Computed values

According to harmonic transition-state theory on rev-vdW-DF2, the reaction AlClF2* → AlClF* + F* on Al/Co-terminated CoAl(110) (remark: this method missed its lab check on barriers) has a log10 of the rate constant of the forward reaction in s⁻¹ at 200 °C of 4.8, a log10 of the rate constant of the forward reaction in s⁻¹ at 300 °C of 6.2, a log10 of the rate constant of the forward reaction in s⁻¹ at 400 °C of 7.2, a base-10 logarithm of the per-site reverse rate constant in s⁻¹ at 300 °C and unit coverages of 10.8 and a log10 of the probability of reaction per surface impingement from the gas at 300 °C of 0.0.
At the harmonic transition-state theory on r2SCAN+rVV10//rev-vdW-DF2 level, decomposition of chemisorbed HI into hydrogen and iodine adatoms on Rh(111) pre-covered with 6.0 iodine atoms per nm² (periodic surface cell of 1.01 square nanometres) (remark: the same calculation in rev-vdW-DF2 missed its lab check on clean surfaces' barriers; the saddle is mainly another motion than the bond's breaking; the slab's lower magnetic state isn't used) shows a log10 of the rate constant of the forward reaction in s⁻¹ at 200 °C of 11.3, a log10 of the rate constant of the forward reaction in s⁻¹ at 300 °C of 11.7, a log10 of the rate constant of the forward reaction in s⁻¹ at 400 °C of 11.9 and a base-10 logarithm of the per-site reverse rate constant in s⁻¹ at 300 °C and unit coverages of 3.3.
According to harmonic transition-state theory on optB88-vdW//rev-vdW-DF2, Mo(NO)_ads → Mo_ads + NO_ads on molybdenum (110) (remark: the same calculation in rev-vdW-DF2 missed its lab check on barriers; a ligand is bound by another atom than usual) has a log10 of the rate constant of the forward reaction in s⁻¹ at 200 °C of 7.4, a log10 of the rate constant of the forward reaction in s⁻¹ at 300 °C of 8.4 and a log10 of the rate constant of the forward reaction in s⁻¹ at 400 °C of 9.1.
According to harmonic transition-state theory on optB88-vdW//rev-vdW-DF2, conversion of the ring species cyclo[C(CCH<sub>2</sub>)CCHCHCH]* to cyclo[C(CCH)CCHCHCH]* with release of H* onto Ni/Si-terminated NiSi(111) (remark: the same calculation in rev-vdW-DF2 missed its lab check on barriers) has a log10 of the rate constant of the forward reaction in s⁻¹ at 200 °C of 3.5, a log10 of the rate constant of the forward reaction in s⁻¹ at 300 °C of 5.3, a log10 of the rate constant of the forward reaction in s⁻¹ at 400 °C of 6.6 and a base-10 logarithm of the per-site reverse rate constant in s⁻¹ at 300 °C and unit coverages of 0.5.
At the harmonic transition-state theory on rev-vdW-DF2 level, the reaction Ru(acac)(CO)* → Ru(acac)* + CO* on Ru(10-11) (acac: acetylacetonate) (remark: this method missed its lab check on barriers) shows a log10 of the rate constant of the forward reaction in s⁻¹ at 200 °C of 7.9, a log10 of the rate constant of the forward reaction in s⁻¹ at 300 °C of 8.8 and a log10 of the rate constant of the forward reaction in s⁻¹ at 400 °C of 9.5.
At the harmonic transition-state theory on RPBE//rev-vdW-DF2 level, the reaction SiBr3CH3* → SiBr3* + CH3* on Si-terminated TaSi2(10-12) (remark: only an estimate, as no saddle converged; further bonds break past the saddle; the reactant is unbound in this method, so this means little) shows a log10 of the rate constant of the forward reaction in s⁻¹ at 200 °C of -8.6, a log10 of the rate constant of the forward reaction in s⁻¹ at 300 °C of -4.8 and a log10 of the rate constant of the forward reaction in s⁻¹ at 400 °C of -2.1.
At the harmonic transition-state theory on RPBE//rev-vdW-DF2 level, the decomposition of surface-bound CF<sub>2</sub> to surface-bound CF and fluorine adatom on Ir(211) shows a log10 of the rate constant of the forward reaction in s⁻¹ at 200 °C of 4.8, a log10 of the rate constant of the forward reaction in s⁻¹ at 300 °C of 6.1, a log10 of the rate constant of the forward reaction in s⁻¹ at 400 °C of 7.1 and a base-10 logarithm of the per-site reverse rate constant in s⁻¹ at 300 °C and unit coverages of 1.6.
At the harmonic transition-state theory on rev-vdW-DF2 level, SiCl<sub>3</sub>(ads) → SiCl<sub>2</sub>(ads) + Cl(ads) on hexagonal MoSi<sub>2</sub>(10-11) (Si termination) (remark: this method missed its lab check on barriers; the saddle is mainly another motion than the bond's breaking) shows a log10 of the rate constant of the forward reaction in s⁻¹ at 200 °C of 8.9, a log10 of the rate constant of the forward reaction in s⁻¹ at 300 °C of 9.5, a log10 of the rate constant of the forward reaction in s⁻¹ at 400 °C of 10.0 and a base-10 logarithm of the per-site reverse rate constant in s⁻¹ at 300 °C and unit coverages of 2.3.
At the harmonic transition-state theory on rev-vdW-DF2 level, TiF_ad → Ti_ad + F_ad on TiN (100) (N/Ti termination) (remark: this method missed its lab check on barriers) shows a log10 of the rate constant of the forward reaction in s⁻¹ at 200 °C of -1.7, a log10 of the rate constant of the forward reaction in s⁻¹ at 300 °C of 0.7, a log10 of the rate constant of the forward reaction in s⁻¹ at 400 °C of 2.4 and a base-10 logarithm of the per-site reverse rate constant in s⁻¹ at 300 °C and unit coverages of 10.6.
At the harmonic transition-state theory on rev-vdW-DF2 level, CH<sub>2</sub>NH* → CH<sub>2</sub>N* + H* on the Si-terminated CoSi<sub>2</sub>(111) surface (remark: this method missed its lab check on barriers) shows a log10 of the rate constant of the forward reaction in s⁻¹ at 200 °C of 0.5, a log10 of the rate constant of the forward reaction in s⁻¹ at 300 °C of 2.8, a log10 of the rate constant of the forward reaction in s⁻¹ at 400 °C of 4.4, a base-10 logarithm of the per-site reverse rate constant in s⁻¹ at 300 °C and unit coverages of 2.3 and a log10 of the probability of reaction per surface impingement from the gas at 300 °C of -1.6.
According to harmonic transition-state theory on optB88-vdW//rev-vdW-DF2, SiN(C(CH<sub>3</sub>)(NCH<sub>3</sub>))(CH<sub>3</sub>)* + H* formation from SiHN(C(CH<sub>3</sub>)(NCH<sub>3</sub>))(CH<sub>3</sub>)* on a (111)-oriented Ni surface (remark: the same calculation in rev-vdW-DF2 missed its lab check on barriers) has a log10 of the rate constant of the forward reaction in s⁻¹ at 200 °C of 8.1, a log10 of the rate constant of the forward reaction in s⁻¹ at 300 °C of 8.9, a log10 of the rate constant of the forward reaction in s⁻¹ at 400 °C of 9.4 and a base-10 logarithm of the per-site reverse rate constant in s⁻¹ at 300 °C and unit coverages of 5.8.